Computed values

## tetragonal SrTiO3 in I4/mcm, Re on Ti's site, charge 0, spin 3/2, about C4h symmetry, nucleus: Ti with 6 O at 1.93 to 1.96 Å, 3.92 Å from the atom with the most spin, mean of 6 alike
PBEsol on HSE06 geometries results
remark: hardly checked against measurements for such a metal; some of the distortion may be the host's own; the orbital term is left out, and may be large
dipolar hyperfine constant T for ⁴⁷Ti (A∥ = a$_{iso}$ + 2T): -0.21 MHz

## 4H-SiC in No. 186, C self-interstitial paired with a Ti-for-Si substitution, 4H polytype, charge +1, spin 1/2, on the quasi-cubic site of Si, about Cs symmetry, nucleus: Ti with 6 C at 1.98 to 2.59 Å, part of the defect, 2.31 Å from the atom with the most spin
HSE06 results
remark: transition-metal guests' couplings missed their lab check; this charge is never the stable one; the orbital term is left out, and may be large
dipolar hyperfine constant T for ⁴⁷Ti (A∥ = a$_{iso}$ + 2T): 4.36 MHz

## wurtzite AlN in No. 186, Zn-for-Al substitution paired with a Ti-for-Al substitution, charge -1, spin 1/2, about Cs symmetry, nucleus: Ti with 4 N at 1.90 to 2.10 Å, part of the defect and with the most spin
DD-PBE0 on HSE06 geometries results
remark: transition-metal guests' couplings missed their lab check; the orbital term is left out, and may be large
dipolar hyperfine constant T for ⁴⁷Ti (A∥ = a$_{iso}$ + 2T): 15.9 MHz

## rutile TiO$_{2}$ in No. 136, Ta-for-Ti substitution, charge 0, spin 1/2, about C2v symmetry, nucleus: Ti with 6 O at 1.93 to 2.00 Å, 3.56 Å from the atom with the most spin, mean of 2 alike
r2SCAN on HSE06 geometries results
remark: hardly checked against measurements for such a metal; the defect's images may have set the spin's place; the orbital term is left out, and may be large; in a test radical the isotropic part was over 25% off the all-electron value
dipolar hyperfine constant T for ⁴⁷Ti (A∥ = a$_{iso}$ + 2T): -0.39 MHz

## m-ZrO$_{2}$, Ti-for-Zr substitution paired with a F-for-O substitution, charge -1, spin 1, on the O site with 3 Zr at a mean 2.09 Å, about C1 symmetry, nucleus: Ti with 6 O at 2.14 to 2.29 Å and 1 F at 2.20 Å, part of the defect and with the most spin
PBEsol on HSE06 geometries results
remark: transition-metal guests' couplings missed their lab check; the orbital term is left out, and may be large
dipolar hyperfine constant T for ⁴⁷Ti (A∥ = a$_{iso}$ + 2T): -2.43 MHz

## HfSiO$_{4}$ in No. 141, Ti-for-Hf substitution paired with a P-for-Si substitution, charge 0, spin 1/2, about C2v symmetry, nucleus: Ti with 8 O at 2.08 to 2.63 Å, part of the defect and with the most spin
PBEsol on HSE06 geometries results
remark: transition-metal guests' couplings missed their lab check; the orbital term is left out, and may be large
dipolar hyperfine constant T for ⁴⁷Ti (A∥ = a$_{iso}$ + 2T): 17.5 MHz

## HfZrO$_{4}$ in No. 7, Y-for-Zr substitution paired with a Ti-for-Hf substitution, polar orthorhombic phase, Hf and Zr in alternate (001) planes, charge 0, spin 1/2, about C1 symmetry, nucleus: Ti with 7 O at 1.93 to 2.29 Å, part of the defect, 2.03 Å from the atom with the most spin
DD-PBE0 on HSE06 geometries results
remark: transition-metal guests' couplings missed their lab check; a lower, rearranged state exists; the orbital term is left out, and may be large
dipolar hyperfine constant T for ⁴⁷Ti (A∥ = a$_{iso}$ + 2T): -0.28 MHz